Calculated properties

compound	symmetry	method	result
scandium manganese iron carbide ScMnFeC₂	I-4m2	DFT (r2SCAN)	mean Bader effective charge QB of Sc 1.65 e; mean Bader effective charge QB of Mn 0.73 e; mean Bader effective charge QB of Fe 0.36 e; mean Bader effective charge QB of C -1.37 e
francium strontium niobium oxide FrSr₂Nb₃O₁₀	P4/mmm	DFT (r2SCAN)	mean Bader effective charge QB of Fr 0.91 e; mean Bader effective charge QB of Sr 1.64 e; mean Bader effective charge QB of Nb 2.84 e; mean Bader effective charge QB of O -1.27 e
La₂CuSbS₅	Ima2	DFT (r2SCAN)	mean Bader effective charge QB of La 1.93 e; mean Bader effective charge QB of Cu 0.53 e; mean Bader effective charge QB of Sb 1.21 e; mean Bader effective charge QB of S -1.12 e
strontium calcium platinum antimonide Sr₂CaPt₄Sb₃	P-4m2	DFT (r2SCAN)	mean Bader effective charge QB of Sr 1.44 e; mean Bader effective charge QB of Ca 1.33 e; mean Bader effective charge QB of Pt -1.16 e; mean Bader effective charge QB of Sb 0.14 e
Ta-Nb-Ir compound TaNb₁₂Ir₃	Pmmm	DFT (r2SCAN)	mean Bader effective charge QB of Ta -0.51 e; mean Bader effective charge QB of Nb 0.60 e; mean Bader effective charge QB of Ir -2.25 e
Zr₃NiIr₂In₂Al	Amm2	DFT (r2SCAN)	mean Bader effective charge QB of Zr 1.64 e; mean Bader effective charge QB of Ni -1.61 e; mean Bader effective charge QB of Ir -2.30 e; mean Bader effective charge QB of In -0.10 e; mean Bader effective charge QB of Al 1.50 e
Pt-Zn-Ga compound Pt₄Zn₄Ga₃	Immm	DFT (r2SCAN)	mean Bader effective charge QB of Pt -1.01 e; mean Bader effective charge QB of Zn 0.48 e; mean Bader effective charge QB of Ga 0.70 e
lanthanum hafnium nitride La₃HfN₄	Pmn2₁	DFT (r2SCAN)	mean Bader effective charge QB of La 1.70 e; mean Bader effective charge QB of Hf 2.21 e; mean Bader effective charge QB of N -1.83 e
francium radium niobium oxide Fr₂RaNb₂O₇	C2/m	DFT (r2SCAN)	mean Bader effective charge QB of Fr 0.87 e; mean Bader effective charge QB of Ra 1.62 e; mean Bader effective charge QB of Nb 2.78 e; mean Bader effective charge QB of O -1.27 e
yttrium cobalt germanide YCoGe₂	Immm	DFT (r2SCAN)	mean Bader effective charge QB of Y 1.68 e; mean Bader effective charge QB of Co -0.57 e; mean Bader effective charge QB of Ge -0.56 e
Ba-Ni-In compound BaNiIn₂	Cmcm	DFT (r2SCAN)	mean Bader effective charge QB of Ba 1.19 e; mean Bader effective charge QB of Ni -0.64 e; mean Bader effective charge QB of In -0.27 e
Y₄ZnPTe₂	P2/m	r2SCAN+rVV10	mean Bader effective charge QB of Y 1.68 e; mean Bader effective charge QB of Zn -1.83 e; mean Bader effective charge QB of P -2.03 e; mean Bader effective charge QB of Te -1.44 e